Simulation summary

* Hf3Ir2AuAl3 in P-62m: r²SCAN plasma frequency ω_p 3.43 eV, v_F,rms 6.88 ×10⁵ m/s, product of resistivity and mean free path 29.1 ×10⁻¹⁶ Ω m², minimum unscreened plasma frequency 0.69 eV, maximum Drude plasma frequency 5.86 eV, ρ × λ (best axis) 9.98 ×10⁻¹⁶ Ω m²
* Ni₃IrTe₈ in No. 12: r2SCAN+rVV10 plasma frequency ω_p 3.25 eV, v_F,rms 4.72 ×10⁵ m/s, product of resistivity and mean free path 24.8 ×10⁻¹⁶ Ω m², minimum unscreened plasma frequency 2.88 eV, maximum Drude plasma frequency 3.56 eV, ρ × λ (best axis) 22.3 ×10⁻¹⁶ Ω m²
* HgAs₂Cl₆ in No. 15: r2SCAN+rVV10 plasma frequency ω_p 2.33 eV, v_F,rms 4.81 ×10⁵ m/s, product of resistivity and mean free path 68.8 ×10⁻¹⁶ Ω m², minimum unscreened plasma frequency 0.15 eV, maximum Drude plasma frequency 4.04 eV, ρ × λ (best axis) 23.2 ×10⁻¹⁶ Ω m²
* La₃Ni₂As₂N₃ in No. 139: r²SCAN plasma frequency ω_p 2.95 eV, v_F,rms 3.80 ×10⁵ m/s, product of resistivity and mean free path 23.5 ×10⁻¹⁶ Ω m², minimum unscreened plasma frequency 1.12 eV, maximum Drude plasma frequency 3.53 eV, ρ × λ (best axis) 16.5 ×10⁻¹⁶ Ω m²